First-principles data

Formula  Symmetry  System  Functional  Remark  Result
(010)-oriented NbW surface  Cmmm  9.1 Å film  r2SCAN  -  surface energy 2.8 J/m2
ScHfSb  P4/nmm  neutral point defect Sc_{i}, 24-atom cell  PBEsol  -  density of states within about 0.4 eV of the Fermi level 0.829 states/eV per atom
RuSn2  I4/mcm  point defect As_{Sn}, 1 in 16  r2SCAN+SOC  -  density of states within about 0.4 eV of the Fermi level 0.576 states/eV per atom
(110)-oriented MgScHfFe surface  P4mm  8.6 Å film  r2SCAN  -  density of states within about 0.2 eV of the Fermi level 0.679 states/eV per atom
Pt2Al  Pnma  point defect Sn_{Al}, 1 in 8  HSE06  -  density of states within about 0.4 eV of the Fermi level 0.271 states/eV per atom
Ti5Pd  Cmmm  point defect W_{Ti} (site 3 of 3), 10% W  r2SCAN  -  lattice constant a 4.403 Å; lattice constant b 13.33 Å; lattice constant c 3.326 Å; mean distance from the doped site to its 14 nearest neighbours 2.948 Å; change in volume per atom -1.177 %
Sr7H12Br2  P-6  neutral point defect V_{Br} (23-fold site), 63-atom cell  r2SCAN  -  net spin moment of the cell 1 μB; largest spin moment on one atom 0.014 μB
LaCu10In  Pmmm  -  HSE06  -  density of states within about 0.4 eV of the Fermi level 0.315 states/eV per atom
HoMn2Si2  I4/mmm  -  TM  -  density of states within about 0.4 eV of the Fermi level 0.919 states/eV per atom; spin polarisation near the Fermi level -47.34 %; largest spin moment on one atom 3.783 μB
(100)-oriented Ca2Ag3In2 surface  C2/m  10.2 Å film  LDA  -  work function 3.1 eV
Mg2Cd2Se3Te  Cm  neutral point defect V_{Cd} (next to 2 Se and 2 Te), 32-atom cell, from the pure elements  LDA  doubtful: it includes the strain energy of another functional's geometry  formation energy 3.0 eV
MgTaNi2  P4/mmm  point defect Zr_{Ta}, 1 in 8  PET-MAD-S 1.6 (machine-learned potential)  -  substitution energy -0.3 eV
(100)-oriented EuC2 surface  I4/mmm  9.5 Å film  HSE06  -  net magnetic moment 2.3 μB/atom
(101)-oriented La2PdO2 surface  I4/mmm  11.3 Å film  mBEEF  -  ionization energy 2.1 eV
Pt4SSe5Te2  P3m1  point defect As_{Se} (site 1 of 5), 1 in 15  PET-OMat-S (machine-learned potential)  doubtful: it includes the strain energy of another functional's geometry  substitution energy 0.3 eV
AuSb2S2  P-1  Zn substituting for Au, 1 in 6  MACE-MPA-0 (machine-learned potential)  doubtful: it includes the strain energy of another functional's geometry  substitution energy 0.0 eV